Calculated properties

Crystal & Space group & System & Method & net spin moment [μB/atom] \\
\hline
PdNi4 & C2/m & - & PBEsol & 0.6 \\
MgMnSi & P4/nmm & (100) surface, 3.8 Å film & BEEF-vdW & 1.0 \\
Cs$_2$MoOBr$_5$(100) & I4mm, No. 107 & slab thickness = 3.7 Å & r2SCAN+D3(BJ) & 0.1 \\
manganese telluride (Mn$_2$Te$_3$) & P6$_3$/mcm, No. 193 & (10$\bar{1}$1)-oriented surface, slab thickness = 4.0 Å & LDA & 1.3 \\
BaSrCrO4 & P21/m & (010) surface, 11.5 Å film & r2SCAN & 0.3 \\
CaFeO3 & Pnma & (100) surface, 5.3 Å film & r2SCAN+SOC & 0.8 \\
Pt8Ni & I4/mmm & (100) surface, 12.3 Å film & HSE06 & 0.5 \\
Ni-Pd-Cu-Ag compound Ni$_2$Pd$_2$CuAg & P$\bar{1}$, No. 2 & - & r2SCAN & 0.3 \\